Calculated properties

## hexagonal Ti7Co3 in No. 186
HSE12 results
DOS near EF (about ±0.4 eV): 0.732 states/eV per atom

## tetragonal MgSO4(1 1 0) surface in No. 141, 4.7 Å thick layer
DFT (PBEsol) results
E_surf: 0.41 J/m²

## monoclinic Zr4PtZn in No. 12
DFT (PBEsol) results
volume: 19.5 Å³ per atom

## TaMn2Ge in Fm-3m, (110) surface, 8.3 Å film
CHGNet 0.3.0 (machine-learned potential) results
E_surf: 1.13 J/m²

## tetragonal FeAuZn(1 0 0) surface in No. 129, 11.8 Å thick layer
HSE12s results
work function Φ: 4.01 eV

## monoclinic PbCdSe2 in No. 12, In replacing Pb (site 1 of 2), site fraction 1/12
r2SCAN+rVV10 results
remark: doubtful: it includes the strain energy of another functional's geometry
energy of substitution: 0.48 eV

## monoclinic Rb2SrZn2SeS3 in No. 8
DFT (PBEsol) results
conduction-band effective mass: 0.26 m0

## FeNiSe4 in C2/m
PBEsol+SOC results
DOS near EF (about ±0.2 eV): 0.731 states/eV per atom
largest local magnetic moment (spin contribution): 1.411 μ_B
highest atom-resolved orbital moment mL in absolute value: 0.072 μ_B